Computed values

compound; space group; system; functional; remark; result
baddeleyite-type HfO₂; -; N–Y defect pair (NO–YHf), lowest-energy structure taken separately for each charge; DD-r²SCAN; "the supercell may bias an open shell's anisotropy; not checked against measurements"; "P_min (q = +3, EF at VBM), lowest principal value of the elastic dipole tensor Pij (P > 0 for expansion) 10.1 eV; middle principal elastic dipole moment at charge +3, Fermi level at VBM (sign convention: positive expands the crystal) 19.0 eV; largest principal value of the elastic dipole tensor in charge state +3 with the Fermi level at the VBM (positive for lattice expansion) 23.7 eV"
monoclinic O₂Zr; P2₁/c; N–Ta defect pair (NO–TaZr), lowest-energy structure taken separately for each charge; DD-r²SCAN; "the pair may not be bound; the supercell may bias an open shell's anisotropy; not checked against measurements"; "P_min (q = +3, EF at VBM), lowest principal value of the elastic dipole tensor Pij (P > 0 for expansion) -6.9 eV; middle principal elastic dipole moment at charge +3, Fermi level at VBM (sign convention: positive expands the crystal) -1.7 eV; largest principal value of the elastic dipole tensor in charge state +3 with the Fermi level at the VBM (positive for lattice expansion) 7.6 eV"
bixbyite In2O3; Ia-3; Ga on In's site next to interstitial O, in its lowest form at each charge; DFT-HSE06; not checked against measurements; "P_min (q = 0), lowest principal value of the elastic dipole tensor Pij (P > 0 for expansion) -3.3 eV; middle principal value of the elastic dipole tensor Pij at q = 0 (positive = expands the crystal) -0.4 eV; largest principal value of the elastic dipole tensor in charge state 0 (positive for lattice expansion) 2.9 eV"
HfO₄Zr; Pc; Ta–O defect pair (Ta_Hf–Oᵢ), chemically ordered alloy, most stable configuration at every charge state; DFT-r2SCAN; not checked against measurements; "P_min (q = +1, EF at VBM), lowest principal value of the elastic dipole tensor Pij (P > 0 for expansion) -5.5 eV; middle principal elastic dipole moment at charge +1, Fermi level at VBM (sign convention: positive expands the crystal) 5.6 eV; largest principal value of the elastic dipole tensor in charge state +1 with the Fermi level at the VBM (positive for lattice expansion) 10.7 eV"
4H-CSi; P6₃mc; Mg–Sc defect pair (MgSi–ScSi), lowest-energy structure taken separately for each charge; DFT-HSE06; "the spin is unsure; not checked against measurements"; "P_min (q = -1, EF at VBM), lowest principal value of the elastic dipole tensor Pij (P > 0 for expansion) 19.6 eV; middle principal elastic dipole moment at charge -1, Fermi level at VBM (sign convention: positive expands the crystal) 23.3 eV; largest principal value of the elastic dipole tensor in charge state -1 with the Fermi level at the VBM (positive for lattice expansion) 29.8 eV"
diamond-cubic Ge; Fd-3m; N on Ge's site next to Si on Ge's site, in its lowest form at each charge; DFT-HSE06; -; "P_min (q = +1, EF at VBM), lowest principal value of the elastic dipole tensor Pij (P > 0 for expansion) -14.6 eV; middle principal elastic dipole moment at charge +1, Fermi level at VBM (sign convention: positive expands the crystal) -12.8 eV; largest principal value of the elastic dipole tensor in charge state +1 with the Fermi level at the VBM (positive for lattice expansion) -12.8 eV"
rutile GeO₂; -; Os at the Ge position (OsGe), lowest-energy structure taken separately for each charge; DFT-r2SCAN; "the supercell may bias an open shell's anisotropy; not checked against measurements"; "P_min (q = 0), lowest principal value of the elastic dipole tensor Pij (P > 0 for expansion) 4.6 eV; middle principal value of the elastic dipole tensor Pij at q = 0 (positive = expands the crystal) 8.8 eV; largest principal value of the elastic dipole tensor in charge state 0 (positive for lattice expansion) 15.6 eV"
diamond cubic Si; Fd-3m; Se on Si's site next to Se on Si's site, in its lowest form at each charge; DFT-r2SCAN; -; "P_min (q = +2, EF at VBM), lowest principal value of the elastic dipole tensor Pij (P > 0 for expansion) 1.9 eV; middle principal elastic dipole moment at charge +2, Fermi level at VBM (sign convention: positive expands the crystal) 1.9 eV; largest principal value of the elastic dipole tensor in charge state +2 with the Fermi level at the VBM (positive for lattice expansion) 18.4 eV"
alpha-GaN; -; Cd–vacancy defect pair (CdGa–VN), lowest-energy structure taken separately for each charge; DD-r²SCAN; not checked against measurements; "P_min (q = 0), lowest principal value of the elastic dipole tensor Pij (P > 0 for expansion) 1.0 eV; middle principal value of the elastic dipole tensor Pij at q = 0 (positive = expands the crystal) 4.5 eV; largest principal value of the elastic dipole tensor in charge state 0 (positive for lattice expansion) 5.6 eV"
zinc-blende GaAs; F-43m; Ir on Ga's site, in its lowest form at each charge; DD-r²SCAN; the spin is unsure; "P_min (q = 0), lowest principal value of the elastic dipole tensor Pij (P > 0 for expansion) -4.7 eV; middle principal value of the elastic dipole tensor Pij at q = 0 (positive = expands the crystal) 0.9 eV; largest principal value of the elastic dipole tensor in charge state 0 (positive for lattice expansion) 0.9 eV"
θ-Al₂O₃; C2/m; La interstitial (Laᵢ), most stable configuration on the diffusion path; DFT-PBEsol; "a rival form or path lies close; not checked against measurements"; "P_min (q = +3, EF at VBM), lowest principal value of the elastic dipole tensor Pij (P > 0 for expansion) 22.9 eV; middle principal elastic dipole moment at charge +3, Fermi level at VBM (sign convention: positive expands the crystal) 27.4 eV; largest principal value of the elastic dipole tensor in charge state +3 with the Fermi level at the VBM (positive for lattice expansion) 44.0 eV"
wurtzite AlN; P63mc; Si on Al's site next to Zr on Al's site, in its lowest form at each charge; DFT-HSE06; "the pair may not be bound; not checked against measurements"; "P_min (q = +2, EF at VBM), lowest principal value of the elastic dipole tensor Pij (P > 0 for expansion) 1.4 eV; middle principal elastic dipole moment at charge +2, Fermi level at VBM (sign convention: positive expands the crystal) 4.0 eV; largest principal value of the elastic dipole tensor in charge state +2 with the Fermi level at the VBM (positive for lattice expansion) 14.3 eV"
zinc-blende SZn; F-43m; Cr at the Zn position (CrZn), lowest-energy structure taken separately for each charge; DFT-HSE06; not checked against measurements; "P_min (q = 0), lowest principal value of the elastic dipole tensor Pij (P > 0 for expansion) -0.2 eV; middle principal value of the elastic dipole tensor Pij at q = 0 (positive = expands the crystal) 2.9 eV; largest principal value of the elastic dipole tensor in charge state 0 (positive for lattice expansion) 2.9 eV"
wurtzite OZn; P6₃mc; Cu–S defect pair (CuZn–SO), lowest-energy structure taken separately for each charge; DD-r²SCAN; not checked against measurements; "P_min (q = +1, EF at VBM), lowest principal value of the elastic dipole tensor Pij (P > 0 for expansion) 10.1 eV; middle principal elastic dipole moment at charge +1, Fermi level at VBM (sign convention: positive expands the crystal) 11.3 eV; largest principal value of the elastic dipole tensor in charge state +1 with the Fermi level at the VBM (positive for lattice expansion) 15.0 eV"
alpha-quartz O₂Si; -; Sn–vacancy defect pair (SnSi–VO), lowest-energy structure taken separately for each charge; DFT-HSE06; "the supercell may bias an open shell's anisotropy; not checked against measurements"; "P_min (q = -1, EF at VBM), lowest principal value of the elastic dipole tensor Pij (P > 0 for expansion) -3.3 eV; middle principal elastic dipole moment at charge -1, Fermi level at VBM (sign convention: positive expands the crystal) 3.3 eV; largest principal value of the elastic dipole tensor in charge state -1 with the Fermi level at the VBM (positive for lattice expansion) 6.8 eV"
MgO; Fm-3m; Al on Mg's site next to Li on Mg's site, in its lowest form at each charge; DFT-HSE06; "the supercell may bias an open shell's anisotropy; not checked against measurements"; "P_min (q = +1, EF at VBM), lowest principal value of the elastic dipole tensor Pij (P > 0 for expansion) -4.3 eV; middle principal elastic dipole moment at charge +1, Fermi level at VBM (sign convention: positive expands the crystal) -4.2 eV; largest principal value of the elastic dipole tensor in charge state +1 with the Fermi level at the VBM (positive for lattice expansion) -2.3 eV"